| crystal | space group | theory | shear modulus [GPa] | Young's modulus E [GPa] |
|---|---|---|---|---|
| VMoSiO5 | C2/c | r2SCAN+U | 87 | 224 |